Simulation summary

Br adsorbed on clean Mo(100), coverage 2.5 nm⁻², 0.79 nm² supercell by RPBE//r2SCAN+rVV10 (remark: r2SCAN+rVV10 missed its lab check on level shifts; r2SCAN+rVV10's magnetism here may be an artefact) -> surface work function 3.93 eV, work function change relative to the unmodified surface 0.02 eV
gaseous ZnMe2(SMe2), name: (dimethyl sulfide)dimethylzinc by CCSD(T)//ωB97X-D3(BJ) (remark: not checked against measurements; the ion is at best metastable; a dipole-bound anion wouldn't show in this basis) -> adiabatic electron affinity (AEA) with the anion as a loose complex of fragments 0.06 eV
reaction of HF with GeH₂(SiH₃)–SiH₃ (model compound for SiGe) that cleaves the Ge–Si linkage in aqueous solution, 1 M etchant, +2 explicit H2O, direct reaction, no adduct formed by ωB97M-V/SMD//B3LYP-D4 (remark: this method missed its lab check; ωB97M-V's barriers for Ge and SiGe are far above those from measured etch rates) -> ΔE‡_elec(gas) contribution to ΔG‡ (25 °C) 194.0 kJ mol⁻¹, implicit-solvent correction to the activation free energy at 25 °C -50.2 kJ mol⁻¹, zero-point energy contribution to the Gibbs free energy of activation at 25 °C -0.8 kJ mol⁻¹, finite-temperature enthalpy correction to the Gibbs free energy barrier (without ZPVE) at 25 °C 0.2 kJ mol⁻¹, entropy term (-TΔS) of the free energy barrier at 25 °C 47.4 kJ mol⁻¹
hafnium silicate (HfSiO₄) in I4₁/amd, point defect Pb_Hf by G₀W₀@r2SCAN + r2SCAN relaxation energies (remark: spin-orbit coupling matters here, and is left out; may be too deep; a charge may not be stable; the host's gap may be too narrow; not converged with the cell's size; not checked against measurements) -> transition level ε(0/1−) measured from the VBM 3.77 eV, transition level ε(1−/2−) measured from the VBM 3.81 eV
[Ga(H₂O)₆]³⁺(aq) + C₅H₇NO₄²⁻(aq) ⇌ [Ga(C₅H₇NO₄)(H₂O)₃]⁺(aq) + 3 H₂O, ligand, in any protonation state: L-glutamate by ωB97M-V/SMD//B3LYP-D4 with no outer waters (remark: this method missed its lab check; the method's mean absolute error on like measurements is 9.3 log units) -> common logarithm of the equilibrium binding constant at 25 °C 31.6, standard Gibbs energy of reaction (Δ_rG°) at 25 °C -180.5 kJ mol⁻¹
complex of MoH(CH₂CHCH₂)₃ with CH₂CHCH₂SiH₂SiH₃ formed when Mo(CH₂CHCH₂)₄ and Si₂H₆ exchange ligands in the gas phase, spin-zero state by ωB97X-D3(BJ) -> interatomic distance R(Mo-C) for the bond cleaved during the reaction 3.88 angstrom, Mo-C MBO (bond broken on reaction) 0.03, interatomic distance R(Si-H) for the bond cleaved during the reaction 1.72 angstrom, Si-H MBO (bond broken on reaction) 0.38, Mo–H distance (bond formed in the reaction) 1.71 angstrom, molybdenum-hydrogen bond order from Mayer analysis for the bond that the reaction forms 0.52
cubic BN (F-43m) doped with Si on 3.12% of the N sites (2.7×10²¹ cm⁻³), neutral dopants in a periodic supercell, lattice constants fixed at the undoped r2SCAN values, 3m site symmetry by r2SCAN (remark: not checked against measurements; another form is close in energy, and other methods may prefer it) -> average Si nearest-neighbor distance 1.810 angstrom, distance from Si to its closest neighboring atom 1.785 angstrom, maximum Si–ligand bond length 1.884 angstrom, Si displacement from the substitutional site 0.04 angstrom, spin magnetic moment per dopant atom 1 Bohr magnetons, mean undoped-host bond length at the substitution site 1.563 angstrom
a-InGaZnO (In:Ga:Zn = 3:1:1), In atom (bonded to 5 O; 3.88 Å from the defect) at an O vacancy with one H 2.9 Å away (charge -1; as H on metal; the missing O was bonded to 2 In, 1 Ga and 1 Zn; the metals nearest to the vacant site are Ga at 1.4 Å, In at 2.0 Å, In at 2.2 Å, Zn at 2.4 Å and Ga at 3.2 Å) by LAK on r2SCAN geometries (remark: such values missed their lab check, which had only other elements; a learned potential made the glass; the structure isn't a minimum in HSE06; it may ionize in a larger cell; metals trap two of the electrons, and in HSE06 such forms are almost never as stable as charge +1) -> ¹¹⁵In nuclear quadrupole coupling constant (C_Q) 305 MHz
gallium arsenide (GaAs), nearest-neighbor As_Ga–O_As pair, charge -1, atom: O with 2 Ga at 1.89 Å, part of the defect by PBEsol ΔSCF on r2SCAN geometries (remark: such values missed their lab check; one k-point can split like atoms by about 0.3 eV; less sure, as charge may have moved towards the hole) -> O 1s XPS chemical shift vs. O on the As site (q = +1) -1.37 eV
bare Ir(111) surface, band of the symmetric Mo-F stretch of F bonded to Mo (one mode per cell) at the reacting site after the step MoF6 → MoF5* + F*, 1.0 nm² surface cell by rev-vdW-DF2 (remark: the product may have lower forms) -> mean bond length ⟨r⟩ of the stretching bonds 1.851 angstrom
(101) surface of α-cristobalite SiO₂ with 4.9 Q³ silanols/nm², band of the symmetric Si-O stretch of O bonded to two Si (mixed with the motion of the slab's own bonds; one mode per cell) at the reacting site after the step O-H* + SiPh(OMe)3 → O-SiPh(OMe)2* + MeOH, 1.6 nm² surface cell by PBEsol (remark: such values missed their lab check in r2SCAN+rVV10; another conformer than in r2SCAN+rVV10; the product may have lower forms; less sure, as it couples to atoms that were held) -> band position (harmonic approximation) 732 1/cm
4H-silicon carbide in P6₃mc, nearest-neighbor S_Si–V_Si pair, ground-state configuration along the migration path by DD-r2SCAN (remark: a rival form or path lies close; the supercell may bias an open shell's anisotropy; not checked against measurements) -> lowest of the three principal elastic dipole components, charge +1, Fermi level pinned to the VBM (positive = lattice dilation) -32.4 eV, intermediate principal component of the defect elastic dipole in charge state +1, Fermi energy at the valence-band maximum, positive for a defect that expands the host -7.8 eV, maximum principal elastic dipole, charge +1, E_F − E_VBM = 0 (positive for expansion) 0.6 eV
CH3 adsorbed on Co/Si-terminated CoSi(100) precovered with 3.4 CH2CHCH2 per nm², 1.17 nm² cell by r2SCAN+rVV10//rev-vdW-DF2 (remark: the same calculation in rev-vdW-DF2 missed its lab check on clean surfaces; the slab's lower magnetic state isn't used) -> adsorption energy, with more negative values meaning stronger binding -1.69 eV, adsorption energy difference from the bare surface (positive if weaker) 0.58 eV
germanium (Ge), point defect Ni_Ge, charge-neutral by PBEsol (remark: rough, as its electronic state depends on the k-points) -> Ni-Ge bond length (4 nearest Ge atoms) 2.27 angstrom
diffusion of the Ti self-interstitial along the Σ5 (310)[001] symmetric tilt grain boundary in rock-salt TiN by r2SCAN (remark: not checked against measurements) -> energy change on moving the defect from bulk TiN to the boundary (negative if energetically favourable) -7.73 eV
Al_Sc at the CSL interface between Al₃Sc(111) and wurtzite AlN(000-1) with N termination of the AlN, one antisite in an interface area of 1.16 nm², surface-cell ratio 4:13, relative rotation 13.9°, mismatch accommodated in AlN (3.2%, 3.2%) by PBEsol (remark: not checked against measurements; an idealized interface, with no sites tried inside the AlN) -> E_seg,min (from a substitutional site in bulk Al₃Sc, negative if bound) -1.59 eV